Computed values

formula, symmetry, system, functional, result
Te2SeSO8, "Cm, #8", -, DFT-PBEsol, volume 15.0 Å³/atom
BaSnCuSe3, "P21/m, #11", +2% biaxial strain in the (010) plane, DFT-HSE06, density of states within about 0.4 eV of the Fermi level 0.387 states/eV per atom
BaIn4O7, Pmmn, -, DFT-HSE06, calculated smallest direct gap 3.094 eV; median energy of the optical transitions 9.630 eV
MnFeZrGe2, "I-4m2, #119", +2% biaxial strain in the (110) plane, CHGNet 0.3.0 (machine-learned potential), "energy relative to the unstrained cell 5.920 meV/atom; mean in-plane stress, positive in tension 2.949 GPa"